IrNbMg₂(110) surface in F4̄3m, 13.5 Å film / r2SCAN meta-GGA / WF 3.88 eV
GaInSc₃N₅ in R3m / r2SCAN meta-GGA / a-axis length 3.175 Å / lattice constant c 38.58 Å
In₂B₂As₃Sb(010) surface in Cm, 3.7 Å film / DFT (PBEsol) / IP 4.96 eV
Cs2RbAsF6 in Fm-3m, (110) surface, 6.6 Å film / HISS+SOC / calculated bandgap energy 5.71 eV
AlZnCo₂Ir₂Ti₂ in P4̄m2, neutral antisite Al on the Ti sublattice (site 1 of 2), 32-atom cell / DFT (PBEsol) / density of electronic states g(E) within roughly 0.4 eV on either side of the Fermi level 0.459 states/eV per atom / spin polarization near the Fermi level 30.46 % / total magnetic moment per cell 3.016 μ_B / largest single-site spin moment (m_max) 0.478 μ_B
Zn₂HgTe₃ in Cm, Se substituting for Te (site 1 of 6), 1 in 18 / r2SCAN meta-GGA / a-axis length 16.38 Å / unit-cell parameter b 4.393 Å / lattice constant c 10.53 Å / doped-site bond distance d_avg, averaged over the 4 nearest neighbours 2.609 Å / relative change in mean atomic volume -1.062 %
HfTiMo2N2 in Pm, neutral Mo-on-Hf antisite, 24-atom cell / r2SCAN meta-GGA / mean outward relaxation of the nearest neighbours around the defect -0.025 Å / largest host-atom relaxation distance 0.060 Å
monoclinic VInO₄ in C2/m, Ga substituting for In (site 2 of 2), 1 in 4 / HSE06 hybrid DFT / substitutional energy -0.12 eV
CaLa3Pt8 in Cm, K substituting for La (next to 1 Ca, 3 La and 12 Pt), 1 in 9 / r2SCAN meta-GGA / substitutional energy 2.09 eV
La2CoPdC in P4/mmm / r2SCAN+rVV10 / density of electronic states g(E) within roughly 0.4 eV on either side of the Fermi level 0.504 states/eV per atom
NbMnO₄ in I4̄m2 / PET-OMat-S (machine-learned potential) (remark: doubtful: it relaxed to a cell whose proportions differ from the given one's by over 8%; without LO-TO splitting) / top zone-centre optical mode 587 cm^-1
Zr₂Hf₂S₅Te₃ in Pm, freestanding sheet, 3 layers / HSE06+D3(BJ) / density of electronic states g(E) within roughly 0.2 eV on either side of the Fermi level 0.084 states/eV per atom
LiNbO3-type ReLiO₃, neutral vacant Re site, 40-atom cell / r2SCAN+SOC / density of electronic states g(E) within roughly 0.4 eV on either side of the Fermi level 0.309 states/eV per atom
NbVCr4 in F-43m / r2SCAN meta-GGA / density of electronic states g(E) within roughly 0.4 eV on either side of the Fermi level 1.098 states/eV per atom
AlFe₃V₂, (101) slab, about 11 Å thick ({310} on the underlying cubic axes) / DFT (PBEsol) / a-axis length 2.834 Å / unit-cell parameter b 8.937 Å / mean nearest-neighbor separation 2.349 Å / height difference Δz between the highest and lowest atoms 9.693 Å
WMnCa₂O₆ in P2₁/c, Mo substituting for W, 1 in 4 / PBE0-1/3 (remark: not the ground state) / calculated largest gap near E_F 3.885 eV / calculated occupied-unoccupied gap 3.885 eV / total magnetic moment per cell 20 μ_B / largest single-site spin moment (m_max) 4.430 μ_B